Calculated properties

Q: What does r2SCAN+rVV10 give for Au(111)/NaF(110) (rock salt structure) (remark: this method failed a lab check: a work of adhesion's change between two substrates)?
A: The work of separation is 0.54 J/m², the work of adhesion (at most twice the metal's surface energy) is 0.54 J/m² and the contact angle is 124 degrees.

Task: estimate the r2SCAN result for amorphous SiO2/largely crystalline HfO2 with an oxide layer of 75% Ba and 25% Cs (remark: a learned potential made the glass).
Answer: threshold shift -1.542 V, added thickness 3.309 Å and energy per cation from its crystalline oxide -1.465 eV

Q: What does r2SCAN+rVV10 give for InGaP2(100) (P-4m2) [zincblende (110)] with a Ti5Se4(100) (I4/m) overlayer (remark: this method failed a lab check: work of separation)?
A: The work of separation is 0.47 J/m².

Task: estimate the r2SCAN result for Pt2Si on Si(110), with segregated Be.
Answer: interface energy 0.48 J/m²

Task: estimate the r2SCAN+rVV10 result for NiAl(110) (Pm-3m) with a Pt(110) (Fm-3m) overlayer.
Answer: work of separation 4.50 J/m², shortest distance across 2.57 Å and contact potential 0.54 eV

Q: What does r2SCAN+rVV10 give for AlN(11-20) (P63mc) with an YMg(110) (Pm-3m) overlayer (remark: this method failed a lab check: work of separation)?
A: The work of separation is 2.01 J/m².

Task: estimate the r2SCAN+rVV10 with HSE06 band edges result for a TiGe2(111) (Fddd) contact on As2Te3(001) (C2/m) (remark: this method failed a lab check: a barrier's change between two metals on one substrate).
Answer: electron barrier 0.23 eV and hole barrier 0.43 eV

Q: What does r2SCAN+rVV10 give for Ag4SiO4(101) (P42/n) with a WC(10-11) (P-6m2) overlayer?
A: The shortest distance across is 1.97 Å and the interface dipole is -0.47 eV.

Task: estimate the r2SCAN+rVV10 result for BiSe2(100) (C2/m) with a Th(110) (Fm-3m) overlayer (remark: this method failed a lab check: work of separation).
Answer: work of separation 2.97 J/m²

Q: What does r2SCAN+rVV10 with HSE06 band edges give for Bi(0001)/NaF(001) (rock salt structure)?
A: The electron barrier is 4.29 eV.

Q: What does r2SCAN give for LaZn5 on a Si(001) substrate?
A: The interface energy is 0.72 J/m².

Task: estimate the r2SCAN result for the Si0.5Ge0.5/Si(001) heterojunction with O incorporated interstitially at the interface (1.69×10¹⁴ cm⁻²) (remark: the alloy is an ordered stand-in).
Answer: energy relative to the main interface site (as an interstitial, in the interior of Si) 0.09 eV, energy relative to the main interface site (as an interstitial, in the interface) 0.00 eV and energy relative to the main interface site (as an interstitial, in the interior of Si0.5Ge0.5) -0.03 eV

Task: estimate the r2SCAN+rVV10 with HSE06 band edges result for F-43m BeS(100) on P63/mmc LiNbO2(0001).
Answer: valence offset (film less substrate) -1.65 eV and conduction offset (film less substrate) 0.07 eV

Task: estimate the r2SCAN with HSE06 band edges result for WC on SiGe(001) (remark: this method failed its lab check).
Answer: electron barrier 0.65 eV and hole barrier 0.38 eV

Task: estimate the r2SCAN+rVV10 with HSE06 band edges result for MgTiO3(10-14) (R-3)/NdAlO3(11-20) (R-3c) (remark: 4f levels left out).
Answer: valence offset (film less substrate) -0.87 eV and conduction offset (film less substrate) -1.28 eV

Task: estimate the r2SCAN+rVV10 with HSE06 band edges result for a LaMg(100) (Pm-3m) contact on InNbO4(110) (P2/c) (remark: this method failed a lab check: a barrier's change between two metals on one substrate).
Answer: electron barrier 0.38 eV and hole barrier 4.49 eV